With HSE06, we obtain for an oxygen-on-nitrogen substitution adjacent to a lithium-on-aluminum substitution in aluminium nitride (charge +1, spin 1, about Cs symmetry, nucleus: Al with 4 N at 1.87 to 1.89 Å, 1.89 Å from the atom with the most spin, mean of 2 alike, the lower in isotropic coupling's size of 2 such) an aluminum-27 nuclear quadrupole coupling eQV_zz/h of 3.81 MHz, a quadrupole asymmetry parameter of 0.40, a net spin within the atom's Voronoi cell of -0.001 electrons, a local s-channel spin population (PAW-sphere projection) of -0.003 electrons, a spin-up minus spin-down p occupation in the atom's PAW sphere of -0.005 electrons and a d contribution to the site's PAW-sphere spin magnetisation of 0.004 electrons.
Calculations on a nitrogen-on-oxygen substitution adjacent to a hafnium-on-aluminum substitution in sapphire (aluminum(III) oxide) (charge +1, spin 1/2, about C1 symmetry, nucleus: Al with 5 O at 1.81 to 2.04 Å and 1 N at 1.93 Å, 1.93 Å from the atom with the most spin) with PBEsol on HSE06 geometries (remark: the sign means little, as η is near 1) yield an aluminum-27 nuclear quadrupole coupling eQV_zz/h of 4.27 MHz.